Simulation summary

At the r2SCAN level, NbMo3Cu2Al6 [P3m1] shows a density of 6.511 g/cm³, a mean distance to the nearest neighbour of 2.559 Å, a lattice constant a of 5.051 Å, a lattice constant c of 7.731 Å, a mean distance from Nb to its 16 nearest neighbours of 2.937 Å and a mean distance from Mo to its 16 nearest neighbours of 2.927 Å.
At the SOGGA level, SbTaTi2(110) surface [P4/mmm] (7.3 Å film) shows a density of states within about 0.2 eV of the Fermi level of 1.212 states/eV per atom.
At the PBEsol level, Ni5Pt(10-10) surface [P-3m1] (6.6 Å film) shows a net moment of 0.63 μB per atom.
At the PBEsol level, GaSc2Zn [Fm-3m] shows a volume of 18.0 Å³ per atom.
At the LDA level, β-tungsten monoboride [Cmcm] shows a density of states within about 0.2 eV of the Fermi level of 0.400 states/eV per atom and a mean Fermi velocity of 6.544 10⁵ m/s.
According to LDA, Fe2SnU2(100) surface [P4/mbm] (3.6 Å film) (remark: doubtful: it includes the strain energy of another functional's geometry) has a surface energy of 2.02 J/m².
At the PBEsol level, Mn5FeGeGa [Amm2] shows a volume of 11.4 Å³ per atom.
At the HSE06 level, the B_{Ga}^× defect in BGa2Ru2Y [P4/mmm] (24-atom cell, from the pure elements) (remark: doubtful: it includes the strain energy of another functional's geometry) shows a defect formation energy of 1.26 eV.
At the r2SCAN+SOC level, the (111) surface of WMo [Fd-3m] (3.6 Å film) shows a density of states within about 0.2 eV of the Fermi level of 1.680 states/eV per atom.
According to rev-vdW-DF2, the C_{i}^× defect in NiPd3Sb8 [R-3] (24-atom cell, from the pure elements) (remark: doubtful: it includes the strain energy of another functional's geometry) has a defect formation energy of 3.54 eV.
According to PET-OMat-S (machine-learned potential), NSb2Sr4 [I4/mmm] has an elastic constant C44 of 15.67 GPa, a Poisson's ratio (Hill average) of 0.291, a longitudinal speed of sound in a polycrystal of 3.736 km/s, a transverse speed of sound in a polycrystal of 2.028 km/s and an elastic Debye temperature of 212.7 K.
According to OFR2, ramsdellite titanium(IV) oxide(100) surface [Pnma] (18.8 Å film) has an ionization potential of 7.76 eV. In experiments on TiO2 (phase not stated), the ionisation energy is 7.3 eV.